First-principles data

We ran r²SCAN on La3Pt2AuIn3 [P-62m] and found that its lowest zone-centre optic mode frequency (negative when imaginary) is 59.99 cm⁻¹.
We ran vdW-DF-cx on Ni<sub>5</sub>Ag<sub>2</sub>Sn [I4/mmm, No. 139] (remark: doubtful: it includes the strain energy of another functional's geometry) and found that its ΔH<sub>f</sub> is 0.09 eV/atom.